[HSE] SnNi5Se2 (No. 139), sheet, number of layers: 2: D(E) averaged from about 0.2 eV below to about 0.2 eV above EF = 0.406 states/eV per atom
[r²SCAN] In5AgS4Se4 (No. 111), N atom occupying a Se lattice site, on 1 of 8 sublattice sites: unit-cell parameter a = 5.689 angstrom, length of lattice vector c = 11.65 angstrom, mean dopant–neighbour distance over the 3 closest atoms = 2.134 angstrom, ΔV/V (per-atom volumes) = -2.377 %
[r²SCAN] Cd5Zn3Te8 (No. 1) (remark: doubtful: it includes the strain energy of another functional's geometry): mixing energy relative to ZnTe and CdTe in the I4/m structure = 10.44 meV/atom
[GAM] SnPbSSe (No. 8) (remark: doubtful: it includes the strain energy of another functional's geometry): formation energy = -0.34 eV per atom
[GGA-PBEsol] Nb3AsSe3 (No. 176), Sb atom occupying an As lattice site, on 1 of 4 sublattice sites: D(E) averaged from about 0.4 eV below to about 0.4 eV above EF = 0.449 states/eV per atom
[HSE] CaSrSi4(100) slab (No. 119), 8.6 Å thick film (remark: doubtful: it includes the strain energy of another functional's geometry): γ_surf = 0.79 J m-2
[r²SCAN] YMg6Ca (No. 187), neutral Y-on-Mg antisite defect (site 1 of 2), 48-atom supercell, referenced to the pure elements: formation energy E_f = 0.34 eV
[r²SCAN] La2AsTe (R-3m): unit-cell parameter a = 4.447 angstrom, length of lattice vector c = 22.39 angstrom
[GGA-PBEsol] InNiSc2 (No. 123), neutral C interstitial, 32 atoms/cell: D(E) averaged from about 0.4 eV below to about 0.4 eV above EF = 0.607 states/eV per atom
[mBEEF] GaTi4C2Se (No. 187), Nb atom occupying a Ti lattice site (site 2 of 2), on 1 of 16 sublattice sites: D(E) averaged from about 0.4 eV below to about 0.4 eV above EF = 0.324 states/eV per atom
[HSE] InCuSrSe3(001) slab (No. 11), 17.0 Å thick film: average distance from each atom to its closest neighbor = 2.662 angstrom, separation of the film's two opposite outermost atomic planes = 15.09 angstrom, shortest interatomic contact = 2.457 angstrom
[GGA-PBEsol] KLiNb2O6 (R3): formation energy = -2.61 eV per atom
[GGA-PBEsol] Cu4Pt5W(110) slab (No. 123), 3.9 Å thick film: electron work function = 5.34 eV
[r²SCAN] Ca2N2I(010) slab (No. 15), 6.1 Å thick film: average distance from each atom to its closest neighbor = 2.097 angstrom, separation of the film's two opposite outermost atomic planes = 5.065 angstrom, shortest interatomic contact = 1.295 angstrom
[DFT-LDA] CsHS2O7 (No. 2) (remark: doubtful: it includes the strain energy of another functional's geometry): formation energy = -1.69 eV per atom
[r²SCAN+D4] In5AsSb4(100) slab (No. 82), 20.3 Å thick film: γ_surf = 0.72 J m-2